- P at the symmetric [1-210] tilt grain boundary with (10-13) boundary plane in hcp Ru, solute swapped for a Ru atom 3.6 Å from the plane of the boundary, one per 0.67 nm² of boundary area: r2SCAN (remark: this method missed its lab check) segregation energy from a substitutional site in bulk Ru (negative if bound) 0.01 eV